Calculated properties

According to r2SCAN, Nb2Ta (space group C2/m) has a distance from tantalum to the closest atom in its first coordination shell of 2.868 Å and a maximum first-shell bond length around tantalum of 2.873 Å.
At the r2SCAN level, γ-TaNO shows a distance from tantalum to the closest atom in its first coordination shell of 1.910 Å and a maximum first-shell bond length around tantalum of 2.338 Å.